TiMo2Mn intermetallic (#216); PET-OMat-S (machine-learned potential); enthalpy of formation: -0.13 eV per atom
K2HfBr5I (#107); SCAN (remark: doubtful: it includes the strain energy of another functional's geometry); enthalpy of formation: -1.85 eV per atom
Ti6TaAl5 intermetallic (#65); vdW-DF-cx (remark: doubtful: it includes the strain energy of another functional's geometry); enthalpy of formation: -0.31 eV per atom
tricalcium tellurate (Ca3TeO6) (#148); LDA; enthalpy of formation: -2.80 eV per atom
VFe2 intermetallic (#139); TPSS (remark: doubtful: it includes the strain energy of another functional's geometry); enthalpy of formation: -0.12 eV per atom
C16H8Br2As2O2 (#14); rVV10 (remark: doubtful: the cells may differ in a second way, such as a distortion that only some of them made, so their differences needn't come from the stated change); enthalpy of formation: -0.08 eV per atom
Cs4MgCdSi2 (cesium magnesium cadmium silicide) (#12); r²SCAN; enthalpy of formation: -0.04 eV per atom
NdSCl (#129); r²SCAN; enthalpy of formation: -2.26 eV per atom
Zn2CdMg4STe6 (#8); r²SCAN; enthalpy of formation: -0.88 eV per atom
Au2In2Sb (gold indium antimonide) (#156); r²SCAN; enthalpy of formation: -0.06 eV per atom
MnFePtNi intermetallic (#47); r²SCAN (remark: doubtful: it includes the strain energy of another functional's geometry); enthalpy of formation: -0.28 eV per atom
AlZr5C6 (aluminum zirconium carbide) (#12); r²SCAN; enthalpy of formation: -0.72 eV per atom
bismuth orthoarsenate (BiAsO4) (#141); r²SCAN; enthalpy of formation: -1.45 eV per atom; vs experiment: BiAsO4 (phase not stated): formation enthalpy -795.21 kJ/mol (298.15 K)
MgFe2Pd9 (I4/mmm), I4/mmm order with 56% unlike pairs; MACE-MPA-0 (machine-learned potential); enthalpy of formation: -0.22 eV per atom
Mg4Zn3CdSe8 (C2); r²SCAN; enthalpy of formation: -1.13 eV per atom
Mn2NiWO6 (manganese nickel tungsten oxide) (#146); PBE+U; enthalpy of formation: -1.96 eV per atom